r²SCAN gives a D8m pentamolybdenum trisilicide(001) slab an E$_{surf}$ of 2.42 J/m2.
r2SCAN+rVV10 gives a GaSb$_3$O$_6$(110) slab (space group P2$_1$/c, no. 14) an E$_{surf}$ of 0.46 J/m2.
r2SCAN+rVV10 predicts that the (110) surface plane of beryllium sulfide (BeS) (space group P4$_2$/mnm, no. 136) has an E$_{surf}$ of 0.73 J/m2.
r²SCAN gives the (100) surface of Hf2TiNb3O9N3 (space group P21) an E$_{surf}$ of 1.39 J/m2.